Computed values

crystal	symmetry	case	method	remark	result	lab value
cubic SrRuO$_{3}$	-	P = 3 GPa	PBEsol	not the ground state	mean density of states in a window of roughly ±0.2 eV centred on E$_{F}$ 0.590 states/eV per atom; spin polarisation near the Fermi level 8.19 %; largest atomic spin magnetic moment 0.962 μ_B	SrRuO3 (perovskite, Pnma) at ambient pressure: ordered moment 1.4 μB (for Ru, neutron diffraction)
titanium tantalum niobium nitride TiTaNb$_{2}$N$_{4}$	P4/mmm	-	PW91	-	mean density of states in a window of roughly ±0.2 eV centred on E$_{F}$ 0.451 states/eV per atom	-
CoNiCu	Cm	-	r2SCAN	-	mean density of states in a window of roughly ±0.2 eV centred on E$_{F}$ 0.909 states/eV per atom; spin polarisation near the Fermi level -67.82 %; largest atomic spin magnetic moment 2.028 μ_B	-
TaNbO$_{2}$S$_{2}$	Cm	+2.4% (100) biaxial strain, out-of-plane dimension fixed	PBE+D3(BJ)	-	mean density of states in a window of roughly ±0.2 eV centred on E$_{F}$ 0.425 states/eV per atom; strain energy E$_{s}$ 20.16 meV atom⁻¹; mean biaxial stress (tension positive) 8.287 GPa	-
W-Mo compound WMo$_{2}$	P$\bar{3}$m1	uniaxial [0001] strain of -1.2%	PBE	-	mean density of states in a window of roughly ±0.2 eV centred on E$_{F}$ 0.556 states/eV per atom; mean Fermi speed 7.580 10⁵ m/s	-
potassium titanium tin oxide KTiSn$_{2}$O$_{6}$	Amm2	-	PBEsol	-	mean density of states in a window of roughly ±0.2 eV centred on E$_{F}$ 0.214 states/eV per atom	-
Cu$_{3}$SbSe$_{4}$	I$\bar{4}$2m	[110]–[001] shear strain: +3%	r2SCAN	-	mean density of states in a window of roughly ±0.2 eV centred on E$_{F}$ 0.259 states/eV per atom; strain energy E$_{s}$ 2.068 meV atom⁻¹; stress in shear 0.970 GPa	-
lead tin germanide Pb$_{2}$SnGe	P$\bar{4}$m2	uniaxial [110] strain of -2%	r2SCAN	-	mean density of states in a window of roughly ±0.2 eV centred on E$_{F}$ 0.170 states/eV per atom; mean Fermi speed 6.664 10⁵ m/s; strain energy E$_{s}$ 1.179 meV atom⁻¹; uniaxial stress (tension positive) -0.566 GPa	-